r2SCAN meta-GGA gives La(CO3)(OH) (P212121) a square root of the a-axis mean-square displacement of La at 298 K of 0.073 Å, a b-axis RMS displacement of La at 298 K of 0.077 Å, a La c-axis RMS displacement at 298 K of 0.085 Å, a square root of the a-axis mean-square displacement of H at 298 K of 0.218 Å, a b-axis RMS displacement of H at 298 K of 0.177 Å and a H c-axis RMS displacement at 298 K of 0.151 Å.

r2SCAN meta-GGA predicts that monoclinic Ba₂PtAg (P2₁/m) has an EFG Vzz (Pt) of 12.0 ×10²¹ V/m² and a η of the EFG at Pt of 0.10.

r2SCAN meta-GGA gives monoclinic PtCu₃Au₄ (C2/m) an EFG Vzz (Pt) of 7.14 ×10²¹ V/m² and a η of the EFG at Pt of 0.86.

r2SCAN meta-GGA gives tetragonal Ca₄Ir (I4₁/amd) a magnitude of e²qQ/h at the Ir site of 217 MHz and a highest-frequency Ir NQR line of 109 MHz.

r²SCAN+rVV10 gives La4CuAu2Sb8 (I-42m) an EFG Vzz (Au) of -2.93 ×10²¹ V/m², a η of the EFG at Au of 0.35, a magnitude of e²qQ/h at the Au site of 38.8 MHz and a highest-frequency Au NQR line of 19.8 MHz.

r2SCAN meta-GGA gives hexagonal Zr₃NiCuAuAl₃ (P6̄) an EFG Vzz (Au) of -10.7 ×10²¹ V/m², a η of the EFG at Au of 0.00, a magnitude of e²qQ/h at the Au site of 142 MHz and a highest-frequency Au NQR line of 71.1 MHz.

r²SCAN+SOC gives orthorhombic Co₃Pt (Cmmm) an orbital contribution to the Pt magnetic moment with spins oriented along the a axis of 0.086 Bohr magnetons and a platinum orbital moment m_orb for S ∥ c of 0.086 Bohr magnetons.

DD-RSH-CAM gives the point defect F_S in monoclinic Cu₆Zn₃Sn₃Se₄S₈ (Cm) (site 4b at 0.21 0.24 0.93) a charge-state transition level (-1/+1) referenced to the VBM of 0.87 eV and a charge-state transition level (-1/+1) under the CBM of 0.36 eV.

r²SCAN+rVV10 and r²SCAN predicts that monoclinic AgCdAlTe₃ (Cm) has a polaron-renormalized hole effective mass of 0.70 m₀.

r²SCAN+rVV10 and r²SCAN predicts that trigonal WMoSe₂S₂ (P3̄m1) has an αh of 0.021, an Eb (hole polaron) of 0.80 meV and a polaron-renormalized hole effective mass of 0.87 m₀.

r2SCAN meta-GGA gives tetragonal MgRhAuIn (P4mm) an EFG Vzz (Au) of -8.33 ×10²¹ V/m², a η of the EFG at Au of 0.00, a magnitude of e²qQ/h at the Au site of 110 MHz and a highest-frequency Au NQR line of 55.1 MHz.

r²SCAN+SOC predicts that tetragonal MgZrCo₂ (P4/mmm) has an anisotropy constant K of -0.035 MJ/m³ and a MAE of -0.0068 meV per magnetic atom.

r²SCAN+SOC gives MnPd7 (Cmmm) an anisotropy constant K of 0.14 MJ/m³, a MAE of 0.11 meV per magnetic atom, a μ₀H_K of 0.55 T, a magnetic hardness parameter κ of 0.65 and an upper bound on (BH)_max of 83 kJ/m³.

r²SCAN shifted to the HSE06 gap predicts that rhombohedral CsLi₆IrO₆ (R3̄m) has a direct-transition absorption coefficient α(589 nm) of 4.2 per μm and a η_max of an ideal 0.5 μm thick solar cell (direct transitions only) of 24.8 %.

r2SCAN meta-GGA gives the 197Au Mössbauer spectrum of V2Pd9Au (P4/mmm) an Au Mössbauer ΔEQ of 0.50 mm/s, an EFG Vzz (Au) of 4.74 ×10²¹ V/m² and a η of the EFG at Au of 0.00.

r2SCAN meta-GGA gives 193Ir Mössbauer spectroscopy of tetragonal La₂Ni₃IrSi₄ (P4̄m2) an Ir Mössbauer ΔEQ of -1.42 mm/s, an EFG Vzz (Ir) of -9.19 ×10²¹ V/m² and a η of the EFG at Ir of 0.00.

r²SCAN+rVV10 with HSE06 band edges predicts that the point defect V_Bi in tetragonal Ba₄Bi₂O (I4mm) (site 2a at 0 0 0.53, in the growth that favours it most) has a formation energy with the Fermi level at midgap of -0.11 eV.

r2SCAN meta-GGA gives monoclinic Fe₂Pd₆Au (C2/m) an EFG Vzz (Au) of -11.6 ×10²¹ V/m², a η of the EFG at Au of 0.38, a magnitude of e²qQ/h at the Au site of 153 MHz and a highest-frequency Au NQR line of 78.5 MHz.

r²SCAN+rVV10 with HSE06 band edges predicts that I4/mmm Bi2O2Se(103) on C2/c LiTa3O8(11-1) has a conduction band offset Ec(film) − Ec(substrate) of -2.25 eV.

r²SCAN+rVV10 gives Tl (0001) bonded to Mo₂C (101) an ideal work of separation (W_sep) of 1.75 J m-2.

r2SCAN meta-GGA predicts that 193Ir Mössbauer spectroscopy of tetragonal La₂Ni₄IrSb₃ (P4̄m2) has an Ir Mössbauer ΔEQ of 1.23 mm/s, an EFG Vzz (Ir) of 7.96 ×10²¹ V/m² and a η of the EFG at Ir of 0.00.

HSE06 with a spin-orbit shift gives MgAl₂Se₄/Bi₂Se₃ bilayer (remark: unreliable, as it has next to no gap) a calculated Eg(bottom layer) of 0.792 eV and a calculated Eg(top layer) of 2.101 eV.

r2SCAN meta-GGA gives monoclinic In₃GaSn (P2₁/m) a ΔE_hull of 87 meV per atom.

r²SCAN+rVV10 with HSE06 band edges predicts that the point defect Cl_O in orthorhombic PtOF₂ (Pca2₁) (remark: further charges may be stable) has a charge-state transition level (0/+1) under the CBM of 0.77 eV.

r2SCAN meta-GGA predicts that tetragonal Ba₂In₄GaAl₃ (P4̄m2) has an A^U of 0.17.

r2SCAN meta-GGA gives 193Ir Mössbauer spectroscopy of monoclinic WIr₂Pt₄ (C2/m) an Ir Mössbauer ΔEQ of -1.23 mm/s, an EFG Vzz (Ir) of -7.97 ×10²¹ V/m² and a η of the EFG at Ir of 0.15.

r2SCAN meta-GGA predicts that monoclinic Rb₃K₂UO₆ (C2/m) has an effective mass of holes at 7° to the ab-plane normal of 5.5 m₀, an effective mass of holes in the b direction of 9.7 m₀ and a mh at 7° to [100] of 28 m₀.

r²SCAN+rVV10 predicts that rhombohedral In₄SnGeSe₈ (R3m) has a modulus of rigidity of 4.2 GPa, a modulus of elasticity in tension of 12.3 GPa and an A^U of 16.

r²SCAN+SOC predicts that orthorhombic Y₂Ni₉Ga (Cmmm) has an anisotropy constant K of 0.17 MJ/m³ and a MAE of 0.058 meV per magnetic atom.

r²SCAN+rVV10 with HSE06 band edges predicts that an orthorhombic ZnSb (100)/tetragonal Sr₃Ti₂O₇ (001) stack (remark: this method missed its lab check) has a conduction band offset Ec(film) − Ec(substrate) of -0.71 eV.

r²SCAN+rVV10 shifted to the HSE06 gap predicts that monoclinic GaNpSn₂Br₈ (P2/m) has a direct absorption onset at α = 1 μm⁻¹ of 3.07 eV, a calculated offset of the absorption onset above the band gap of 0.42 eV, a direct absorption onset at α = 10 μm⁻¹ of 3.76 eV, a direct-transition absorption coefficient α(589 nm) of 0.00 per μm and a η_max of an ideal 0.5 μm thick solar cell (direct transitions only) of 3.3 %.

r2SCAN meta-GGA predicts that monoclinic CuAlTeS (Cc) (remark: signs depend on the cell's orientation) has a bare electronic contribution to r51 of 0.44 pm/V and a bare electronic contribution to r13 of 0.43 pm/V.